DFT results

* MgB2O4 [Pbcn]: HSE computed least direct gap 7.38 eV
* orthorhombic AgCu$_2$SbS$_4$ [Pmn2$_1$]: HSE computed least direct gap 0.73 eV
* SrIn2As2 [P63/mmc]: HSE computed least direct gap 0.20 eV, density 5.45 g/cm³, energy above competing phases -51 meV/atom
* orthorhombic As$_2$Se$_5$ [Fdd2]: HSE computed least direct gap 2.46 eV
* Zn3BeS4 [R3m]: HSE06+D3 computed least direct gap 3.92 eV, density 3.87 g/cm³, energy above competing phases 46 meV/atom
* monoclinic AlCl3 [C2/m, No. 12]: HSE computed least direct gap 6.67 eV
* NaBiTe2 [R-3m]: HSE computed least direct gap 1.86 eV, computed band gap with spin-orbit coupling 0.76 eV
* monoclinic Bi$_3$AsTe$_3$S$_3$ [Cm]: HSE computed least direct gap 0.62 eV